Computed values

Sr$_{2}$Co$_{3}$O$_{5}$ (space group Immm, orthorhombic) was studied in PET-OMat-S (machine-learned potential) (remark: doubtful: the cell is unstable against strain in DFT), where its shear modulus (Hill average) equals 55.09 GPa, its Young's modulus (Hill average) equals 141.2 GPa, its Poisson's ratio (Hill average) equals 0.282, its longitudinal speed of sound in a polycrystal equals 5.763 km/s, its transverse speed of sound in a polycrystal equals 3.176 km/s and its elastic Debye temperature equals 446.6 K. LiLa2AuO2Te2 (space group P-4m2) was studied in MACE-MPA-0 (machine-learned potential), where its shear modulus (Hill average) equals 24.71 GPa, its Young's modulus (Hill average) equals 65.32 GPa, its elastic constant C11 equals 112.6 GPa, its elastic constant C12 equals 42.46 GPa, its elastic constant C13 equals 43.35 GPa and its elastic constant C33 equals 75.28 GPa.